Simulation summary

Formula, Space group, System, Functional, Surface energy [J/m2]
Ba2SrCu3O7, Pmmm, (102) surface, r²SCAN, 0.91
rhombohedral Ni-Pd compound Ni2Pd3 (01-15) surface, R-3m, -, r²SCAN, 1.58
Al6TcO12, R-3, (10-14) surface, r²SCAN, 1.63
tetragonal VS2 (vanadium(IV) sulfide), I-4m2, (001) face, r²SCAN+rVV10, 0.36
tetragonal AgCs4Sb2Cl12 (101) surface, P4/mmm, -, r²SCAN, 0.14
Ba2SrSc2O6, I4/mmm, (001) surface, r²SCAN, 0.55
orthorhombic erbium chromium cobalt silicide ErCrCoSi2 (110) surface, Cmme, -, r²SCAN, 1.79
NbTe5, Cmcm, (041) surface, r²SCAN+rVV10, 0.21